{"compound": "Ca2Pt4AgSi3", "space_group": "No. 115", "method": "r2SCAN", "color coordinate L*": 81, "a*": -3, "b*": 14, "CIELAB chroma C*": 15}